Crystal  Space group  Functional  Mixing energy relative to BaCaTi$_2$O$_6$ and BaCaHf$_2$O$_6$ in the I$\bar{4}$2m structure [meV per atom]
ordered Ba$_{0.5}$Ca$_{0.5}$Hf$_{0.5}$Ti$_{0.5}$O$_3$  I$\bar{4}$  DFT (LDA)  5.940